First-principles data

PBEsol predicts that Ga2AlAs3 (C2) has an effective mass of electrons of 0.06 mₑ.
HSE06 gives a film with its surfaces parallel to the (001) planes of Ti5O2 (titanium oxide) (ca. 8 Å thick) a vacuum work function of 2.95 eV.
rigid-ion Morse (force field) gives the (010) surface plane of ZnSnO3 (zinc tin oxide) (#30) (film 11.7 angstroms in thickness) an E_surf of 1.57 J m⁻².
LDA gives the Zr-Rh-Cu-In compound ZrRhCuIn (#216) a DOS within ~0.2 eV of E_F of 0.727 states/eV per atom and a mean Fermi velocity ⟨v_F⟩ of 3.510 10⁵ m/s.
LDA gives the (110) surface plane of Y-Ir-Zn compound Y5IrZn4 (#123) (film 7.4 angstroms in thickness) a DOS within ~0.2 eV of E_F of 0.880 states/eV per atom.
HSE06 predicts that Ni_Si in FeSi2 (iron silicide) (#123) (substituted fraction x = 1/16) has a DOS within ~0.4 eV of E_F of 0.177 states/eV per atom.
r2SCAN predicts that S_Br (next to 1 Ca and 2 Pb) in a sheet of Ca2PbBr6 (calcium lead bromide) (substituted fraction x = 1/18) has a net μ_spin per cell of 1 μ_B and a largest atomic spin magnetic moment of 0.409 μ_B.
r2SCAN+rVV10 gives the W-Pt-Pd compound W2Pt3Pd (#25) (remark: doubtful: it includes the strain energy of another functional's geometry) a formation energy of -0.28 eV atom⁻¹.
HSE06 gives the Ag-Zn-Al compound Ag3Zn3Al (#176) a DOS within ~0.4 eV of E_F of 0.199 states/eV per atom.
HSE06 predicts that La2IrNi4Sb3 (lanthanum iridium nickel antimonide) (#115) has a DOS within ~0.4 eV of E_F of 0.611 states/eV per atom.
PBEsol predicts that Mg2CoCu3O6 (magnesium cobalt copper oxide) (#6) (remark: doubtful) has a formation energy of -1.27 eV atom⁻¹.
HSE06 predicts that neutral H_i in CaBi2O6 (calcium bismuth oxide) (#136) (36-atom supercell, referenced to the pure elements) (remark: doubtful: it includes the strain energy of another functional's geometry) has an energy of formation of -1.57 eV.